First-principles data

[transition-state theory on optB88-vdW//r2SCAN+rVV10] bare W(110), methoxo(methyl)bis(methylcyclopentadienyl)hafnium adsorbed on a full inhibitor layer of pyridine (bound by pyridine → C5H4N* + ½ H2; 4.7 per nm²), 1.48 nm² cell (remark: not checked against measurements; with estimated vibrations): log10 k_des (k_des in s⁻¹) for desorption of the intact molecule at 150 °C = 9.6, log10 k_des (k_des in s⁻¹) for desorption of the intact molecule at 250 °C = 11.4, log10 k_des (k_des in s⁻¹) for desorption of the intact molecule at 350 °C = 12.5
[transition-state theory on optB88-vdW//r2SCAN+rVV10] amorphous SiO2 with 4.1 OH per nm², carrying the product of Ru(chd)(CO)3 → Ru(chd)(CO)2* + CO, H2 adsorbed, 1.45 nm² cell (remark: not checked against measurements; one patch of a glass that a learned potential made; the precursor's own reaction is doubtful; the slab has a lower form): log10 k_des (k_des in s⁻¹) for desorption of the intact molecule at 150 °C = 12.6, log10 k_des (k_des in s⁻¹) for desorption of the intact molecule at 250 °C = 12.5, log10 k_des (k_des in s⁻¹) for desorption of the intact molecule at 350 °C = 12.4, log10 k_des (k_des in s⁻¹) for desorption of the intact molecule at 450 °C = 12.3
[transition-state theory on r2SCAN+rVV10] clean Mo(110) surface, tricarbonyl(cycloheptatriene)molybdenum adsorbed on a full inhibitor layer of ethanol (bound by EtOH → C2H5O* + ½ H2; 5.9 per nm²), less one molecule per cell,, slab cell with a surface area of 1.54 nm² (remark: not checked against measurements; it binds more strongly between the inhibitors; the reference layer relaxed to a lower form; with estimated vibrations): log10 k_des (k_des in s⁻¹) for desorption of the intact molecule at 150 °C = 12.0
[transition-state theory on optB88-vdW//r2SCAN+rVV10] amorphous WO₃, OH coverage 4.1 nm⁻² (native WOx model), H2 adsorbed, slab cell with a surface area of 1.46 nm² (remark: not checked against measurements; one patch of a glass that a learned potential made): log10 k_des (k_des in s⁻¹) for desorption of the intact molecule at 450 °C = 13.1